First-principles data

Q: What does PBE+D3(BJ) give for hexagonal ZnSe (zinc(II) selenide) (space group No. 194)?
A: The energy relative to zinc blende is 249.3 meV per atom.

Task: estimate the DFT (LDA) result for rocksalt aluminium antimonide (space group No. 225) (remark: doubtful: it includes the strain energy of another functional's geometry).
Answer: energy relative to zinc blende 205.1 meV per atom

Q: What does GFN1-xTB (tight binding) give for hexagonal gallium(III) phosphide?
A: The energy relative to zinc blende is 7.73 meV per atom.

Task: estimate the rSCAN result for hexagonal CdS (cadmium(II) sulfide) (space group No. 187) (remark: doubtful: it includes the strain energy of another functional's geometry).
Answer: energy relative to zinc blende 312.8 meV per atom

Q: What does revPBE give for hexagonal SiC (carborundum) (space group No. 187) (remark: doubtful: it includes the strain energy of another functional's geometry)?
A: The energy relative to zinc blende is 1300 meV per atom.

Task: estimate the PBE+D3(BJ) result for hexagonal ZnO (zinc(II) oxide) (space group No. 194).
Answer: energy relative to zinc blende 266.9 meV per atom

Task: estimate the HSE06+D3(BJ) result for B1 magnesium selenide (remark: doubtful: it includes the strain energy of another functional's geometry).
Answer: energy relative to zinc blende -82.04 meV per atom

Task: estimate the Stillinger-Weber (force field) result for ZnTe (space group P6422) (remark: doubtful: it relaxed to a cell whose proportions differ from the given one's by over 8%).
Answer: energy relative to zinc blende 359.9 meV per atom